Calculated properties

Calculations on a substitutional Sc impurity at the W site in WAs2 [#12] (sublattice concentration 1/12) with HSE06 yield a density of states within about 0.4 eV of the Fermi energy of 0.261 states/eV per atom.
With LDA, we obtain for IrFeCaP2(100) surface [#119] (3.9 Å thick film) a density of states within about 0.2 eV of the Fermi energy of 0.914 states/eV per atom and a spin polarization near the Fermi level of -24.79 %.
Calculations on NaCa2NTe [C2/m] with PBEsol (remark: doubtful: it relaxed to a cell whose proportions differ from the given one's by over 8%) yield a volume per atom of 21.7 Å³ per atom.
Calculations on a substitutional Fe impurity at the Ni site in NiVP [#189] (sublattice concentration 1/9) with r2SCAN yield a cell parameter a of 5.802 Å, a lattice parameter c of 3.522 Å, an avg. dopant–NN distance (12 neighbors) of 2.518 Å and a volume change per atom of -0.233 %.
With LDA, we obtain for NiTa4P(101) surface [#124] (3.8 Å thick film) (remark: doubtful: it includes the strain energy of another functional's geometry) a specific surface energy of 2.94 J m⁻².
With PBEsol, we obtain for a neutral Ta self-interstitial in PbTa2K3O9 [#164] (30 atoms per supercell, pure elements as reference) an E_form of -4.76 eV.
Calculations on Sc substituting for Ca (17-fold site) in CaSi3 [I4/mmm] (1 in 16) with r²SCAN+rVV10 yield a substitutional energy of 0.12 eV.
With PBEsol, we obtain for Hg substituting for In (site 2 of 4) in In7AsSb6 [I-4m2] (1 in 14) a calculated energy gap between occupied and unoccupied states of 0.000 eV.